Computed values

| compound | method | remark | Allen-Feldman thermal conductivity at 300 K [W m⁻¹ K⁻¹] | thermal diffusivity (300 K) [mm²/s] |
|---|---|---|---|---|
| Nb-Ta-Hf-O glass (cation ratio Nb:Ta:Hf = 54:37:9) | r2SCAN+rVV10 | a learned potential made the glass; this method failed its lab check; its conductivities tend to be low | 0.698 | 0.328 |